crystal	functional	Sn-C distance to the leaving ligand in the reactant [Å]	total Wiberg-Mayer bond order to the leaving ligand	relaxed force constant of the bond that breaks [N/m]	Bader charge on the leaving ligand in the reactant [e]	electronic dissociation energy to unrelaxed fragments [kJ/mol]
the gas-phase reaction SnMe2Cl2 → SnMeCl2 + Me	PBE0-D3(BJ)	2.122	0.87	225	-0.29	319